When Ga3InRh4Ca2 (P-4m2, no. 115) is calculated with PBEsol, the DOS within ~0.4 eV of E_F is 0.407 states/eV per atom.

We ran r2SCAN+SOC on a substitutional Bi impurity at the Ta site in VTaN (P3m1, no. 156) (site fraction 1/9) and found that its DOS within ~0.4 eV of E_F is 0.622 states/eV per atom.

When a substitutional Zr impurity at the Ti site in Rh7Ti (Fm-3m, no. 225) (site fraction 1/4) is calculated with r2SCAN, the DOS within ~0.4 eV of E_F is 0.959 states/eV per atom.

When Hf3Si2 (P4/mbm, no. 127) is calculated with r2SCAN+SOC, the DOS within ~0.4 eV of E_F is 0.621 states/eV per atom.

When a substitutional Al impurity at the Ru site in pyrite-type ruthenium dioxide (site fraction 1/8) is calculated with optPBE-vdW, the DOS within ~0.4 eV of E_F is 0.607 states/eV per atom.

We ran TPSS on A15 AuTa3 and found that its DOS within ~0.4 eV of E_F is 1.118 states/eV per atom.

When a neutral Sc vacancy (site 2 of 2) in CuSc4C2Sb (P-6m2, no. 187) (32-atom supercell) is calculated with PBEsol, the DOS within ~0.4 eV of E_F is 0.382 states/eV per atom.

We ran r2SCAN on neutral Pd on the Cu site in SnCuPdSc (F-43m, no. 216) (32-atom supercell) and found that its DOS within ~0.4 eV of E_F is 0.364 states/eV per atom.

When a substitutional Ag impurity at the Pt site in PtSr3 (P312, no. 149) (site fraction 1/6) is calculated with AM05, the DOS within ~0.4 eV of E_F is 0.675 states/eV per atom.

We ran PBEsol on a substitutional Co impurity at the Cu site in T′-phase lanthanum cuprate (site fraction 1/5) and found that its DOS within ~0.4 eV of E_F is 0.225 states/eV per atom, its spin polarisation near the Fermi level is -53.61 %, its total magnetization of the cell is 2.662 Bohr magnetons and its maximum atom-resolved spin moment is 1.844 Bohr magnetons.

We ran HSE06 on neutral Ta on the W site in WNbTa2C3 (R3m, no. 160) (28-atom supercell) and found that its DOS within ~0.4 eV of E_F is 0.280 states/eV per atom.

When Bi2Pd (Fm-3m) is calculated with r2SCAN+SOC, the DOS within ~0.4 eV of E_F is 0.391 states/eV per atom.

When Nb48Te15Br (Pm-3, no. 200) is calculated with r2SCAN, the DOS within ~0.4 eV of E_F is 0.520 states/eV per atom.

We ran HISS on a neutral Zn vacancy in AlZnCuCa (R3m, no. 160) (32-atom supercell) and found that its DOS within ~0.4 eV of E_F is 0.308 states/eV per atom.

We ran PBEsol on AlGa4Pd (I4/mcm, no. 140) (remark: doubtful) and found that its DOS within ~0.4 eV of E_F is 0.263 states/eV per atom.

When TcSi (P2_13, no. 198) is calculated with AM05, the DOS within ~0.4 eV of E_F is 0.690 states/eV per atom.